formula; symmetry; system; functional; remark; result
Sr5Nb3VO15; P3m1; -; DFT (PBEsol); -; hole mass (harmonic mean over directions) 1.356 m_e
CoCu3; P-6m2; -; r2SCAN-L; -; "density of states within about 0.2 eV of the Fermi level 0.530 states/eV per atom; mean Fermi velocity 5.109 10⁵ m/s; spin polarisation near the Fermi level -39.86 %; largest spin moment on one atom 1.650 μB"
HfP2O6F2; P-3m1, no. 164; two-dimensional crystal, 2 layers; HISS+SOC; -; electron affinity 2.13 eV
TiPt4Se5Te5; P3m1; neutral Te vacancy (site 3 of 5), 45-atom cell, from the pure elements; HSE06+D3(BJ); doubtful: it includes the strain energy of another functional's geometry; defect formation energy 2.16 eV
(100) Zr2AuAl2 surface; P4/mbm, no. 127; 13.1 Å film; HSE06 hybrid DFT; doubtful: it includes the strain energy of another functional's geometry; surface energy 1.97 J/m2
ZrTi7N8; Cmmm, no. 65; -; r2SCAN meta-GGA; -; density of states within about 0.4 eV of the Fermi level 0.410 states/eV per atom
ZnAlNO; Pmc21, no. 26; arsenic substitutional on oxygen (AsO), 1 in 8; r2SCAN+rVV10; -; "net spin moment of the cell 1 μB; largest spin moment on one atom 0.304 μB"
IrRhGe4; I41/amd; (100) surface, 8.3 Å film; r2SCAN meta-GGA; -; work function 4.73 eV
YSc6GaN8; Pmm2, no. 25; neutral nitrogen self-interstitial (N_i), 32-atom cell, from the pure elements; HSE06 hybrid DFT; doubtful: it includes the strain energy of another functional's geometry; defect formation energy 2.36 eV
Co3Sn2; R-3m; neutral Co-on-Sn antisite (6-fold site), 30-atom cell; r2SCAN meta-GGA; -; "density of states within about 0.4 eV of the Fermi level 0.611 states/eV per atom; spin polarisation near the Fermi level -37.48 %; net spin moment of the cell 30.02 μB; largest spin moment on one atom 2.133 μB"
LaY2InO; P4/mmm; neutral B interstitial, 30-atom cell; r2SCAN meta-GGA; -; largest shift of a host atom 0.839 Å
CdHg2SeTe2; Imm2; (100) surface, 9.0 Å film; DFT-LDA; -; electron affinity 4.57 eV
(010) PtNiCu6 surface; C2/m, no. 12; 5.5 Å film; SOGGA; doubtful; density of states within about 0.2 eV of the Fermi level 0.623 states/eV per atom
InGa3P3As; R3m, no. 160; -; DFT (PBEsol); -; energy of formation -0.30 eV/atom
TaW3S4Se4; Pmm2, no. 25; chlorine substitutional on selenium (ClSe) (next to 3 W), 1 in 8; r2SCAN+D3(BJ); -; "lattice constant a 3.262 Å; lattice constant b 12.47 Å; lattice constant c 5.657 Å; mean distance from the doped site to its 3 nearest neighbours 2.490 Å; change in volume per atom -2.254 %"
MgZn5SeTe5; P3m1; neutral Mg interstitial, 36-atom cell, from the pure elements; DFT (PBEsol); -; defect formation energy 1.63 eV
Pd4MgAl3; Im-3m, no. 229; -; HSE06 hybrid DFT; doubtful: it includes the strain energy of another functional's geometry; energy of mixing from PdAl and PdMg in the Pm-3m structure -14.43 meV/atom
alpha-zinc orthovanadate; -; cobalt substitutional on zinc (Co_Zn) (site 1 of 2), 1 in 6; r2SCAN meta-GGA; -; substitution energy 0.84 eV
(100) HfSnSe2Te2 surface; C2/m, no. 12; 12.4 Å film; r2SCAN-L; -; work function 5.52 eV
(001) AgCu2Al surface; Pmmn, no. 59; 14.0 Å film; HSE06 hybrid DFT; doubtful: it includes the strain energy of another functional's geometry; surface energy 0.99 J/m2
Sc4Zr; C2/m, no. 12; hafnium substitutional on scandium (HfSc), 1 in 24; AM05; -; density of states within about 0.4 eV of the Fermi level 1.563 states/eV per atom
(100) TlHBr2 surface; I4/mcm, no. 140; 7.3 Å film; TASK; -; ionization energy 6.63 eV
Mo4ReS9Te; Cm, no. 8; -; rVV10; -; energy of formation -0.76 eV/atom
ZrCrGe; P31m, no. 157; neutral zirconium-site vacancy (VZr), 27-atom cell, from the pure elements; rev-vdW-DF2; doubtful: it includes the strain energy of another functional's geometry; defect formation energy 4.22 eV